DFT results

[DFT-r2SCAN] tungsten in Im-3m, ordered substitutional alloy with Zn occupying 1/16 of the W sites, neutral W15Zn cell of symmetry Pm-3m, in tension along [100], other stresses relaxed: transverse strain perpendicular to the loading direction and to [010] at 1% tensile strain = -0.3 %, transverse strain perpendicular to the loading direction and to [010] at 2.5% tensile strain = -0.7 %, transverse strain perpendicular to the loading direction and to [010] at 5% tensile strain = -1.4 %, transverse strain perpendicular to the loading direction and to [010] at 7.5% tensile strain = -2.2 %, transverse strain perpendicular to the loading direction and to [010] at 10% tensile strain = -3.0 %, transverse strain perpendicular to the loading direction and to [010] at 12.5% tensile strain = -3.9 %
[DFT-r2SCAN] boron arsenide in F-43m, under a constant hydrostatic pressure of 8 GPa, in tension along [111], other stresses relaxed, stress and strain counted from the hydrostatic state: transverse strain perpendicular to the loading direction and to [1-10] at 1% tensile strain = -0.1 %, transverse strain perpendicular to the loading direction and to [1-10] at 2.5% tensile strain = -0.3 %, transverse strain perpendicular to the loading direction and to [1-10] at 5% tensile strain = -0.5 %, transverse strain perpendicular to the loading direction and to [1-10] at 7.5% tensile strain = -0.7 %, transverse strain perpendicular to the loading direction and to [1-10] at 10% tensile strain = -0.8 %, transverse strain perpendicular to the loading direction and to [1-10] at 12.5% tensile strain = -0.9 %
[DFT-r2SCAN] Ru in Fm-3m, under a constant hydrostatic pressure of 8 GPa, in tension along [100], other stresses relaxed, stress and strain counted from the hydrostatic state (remark: past the first instability in r2SCAN): transverse strain perpendicular to the loading direction and to [010] at 25% tensile strain = -5.6 %, transverse strain perpendicular to the loading direction and to [010] at 27.5% tensile strain = -6.0 %, transverse strain perpendicular to the loading direction and to [010] at 30% tensile strain = -6.5 %, transverse strain perpendicular to the loading direction and to [010] at 32.5% tensile strain = -6.9 %
[DFT-r2SCAN] copper in Fm-3m, ordered substitutional alloy with Au occupying 1/16 of the Cu sites, neutral Cu15Au cell of symmetry Im-3m, in tension along [110], other stresses relaxed: transverse strain perpendicular to the loading direction and to [001] at 1% tensile strain = 0.1 %, transverse strain perpendicular to the loading direction and to [001] at 2.5% tensile strain = 0.3 %, transverse strain perpendicular to the loading direction and to [001] at 5% tensile strain = 0.7 %, transverse strain perpendicular to the loading direction and to [001] at 6.2% tensile strain = 1.0 %, transverse strain perpendicular to the loading direction and to [001] at 7.5% tensile strain = 1.4 %, transverse strain perpendicular to the loading direction and to [001] at 8.8% tensile strain = 1.8 %
[DFT-r2SCAN] Mo in Im-3m, ordered alloy with Fe on 1 of 16 Mo sites, neutral Mo15Fe cell of symmetry Pm-3m, in tension along [100], other stresses relaxed: transverse strain ε_[010] under an applied tensile strain of 12.5% = -3.4 %, transverse strain ε_[010] under an applied tensile strain of 13.8% = -3.9 %, transverse strain ε_[010] under an applied tensile strain of 15% = -4.5 %
[DFT-r2SCAN] indium arsenide in F-43m, under a constant hydrostatic pressure of 8 GPa, in tension along [100], other stresses relaxed, stress and strain counted from the hydrostatic state (remark: past the first instability in r2SCAN): transverse strain perpendicular to the loading direction and to [010] at 20% tensile strain = -6.7 %, transverse strain perpendicular to the loading direction and to [010] at 22.5% tensile strain = -7.4 %, transverse strain perpendicular to the loading direction and to [010] at 25% tensile strain = -8.2 %, transverse strain perpendicular to the loading direction and to [010] at 27.5% tensile strain = -9.0 %, transverse strain perpendicular to the loading direction and to [010] at 30% tensile strain = -10.0 %, transverse strain perpendicular to the loading direction and to [010] at 31.2% tensile strain = -10.6 %
[DFT-r2SCAN] silicon carbide in F-43m, in compression along [111], other stresses relaxed: lateral strain ε_lat parallel to [1-10] at 12% axial shortening = 1.7 %, lateral strain ε_lat parallel to [1-10] at 14% axial shortening = 2.1 %, lateral strain ε_lat parallel to [1-10] at 16% axial shortening = 2.7 %, lateral strain ε_lat parallel to [1-10] at 18% axial shortening = 3.3 %, lateral strain ε_lat parallel to [1-10] at 20% axial shortening = 3.9 %, lateral strain ε_lat parallel to [1-10] at 22% axial shortening = 4.6 %